Simulation summary

Within MS0, the (1 0 0) surface of AlZrTaO$_{6}$ in P4$_{2}$nm (4.7-Å-thick slab) (remark: doubtful: it includes the strain energy of another functional's geometry) is found to have an E$_{surf}$ of 1.1 J m⁻².

Bi substituting for Ag in Ag2HgSnSe4 in Pmn21 (1 in 8) was studied in GW (G0W0 from r2SCAN), where its computed largest eigenvalue gap in the neighborhood of the Fermi level equals 0.694 eV and its computed occupied-unoccupied gap equals 0.694 eV.